Simulation summary

Calculations on full-Heusler Li2TlBi with r²SCAN yield a crystal density of 7.76 g/cm3, a decomposition energy ΔEd (compound minus competing phases) of 11 meV atom⁻¹, a cohesive energy of 2.30 eV/atom and a density of states at the Fermi level of 0.00 per eV per atom.